Simulation summary

- the gas-phase ligand exchange TiF4 + AlH3 → TiHF3 + AlH2F: transition-state theory with Eckart tunneling on ωB97M-V//ωB97X-D3(BJ) (remark: not checked against measurements; in ωB97M-V at 300 °C it's limited by collisions, so only an upper bound; overstated, as the saddle lies below the reactants) log10 of the reaction probability per collision (100 °C, high-pressure limit) 0.0, log10 of the reaction probability per collision (200 °C, high-pressure limit) 0.0, log10 of the reaction probability per collision (300 °C, high-pressure limit) -0.1, log10 of the reaction probability per collision (400 °C, high-pressure limit) -0.2
- gas-phase reaction Hf(N(CH3)2)3Cp + SiH3OH → Hf(N(CH3)2)2(OSiH3)Cp + HN(CH3)2, second reactant: a molecular model of a lone silanol, in its smallest model; surface modeled: silica: transition-state theory with Eckart tunneling on ωB97M-V//ωB97X-D3(BJ) (remark: not checked against measurements; overstated, as the saddle lies below the reactants) log10 of the reaction probability per collision (100 °C, high-pressure limit) -3.2, log10 of the reaction probability per collision (200 °C, high-pressure limit) -3.9, log10 of the reaction probability per collision (300 °C, high-pressure limit) -4.4, log10 of the reaction probability per collision (400 °C, high-pressure limit) -4.8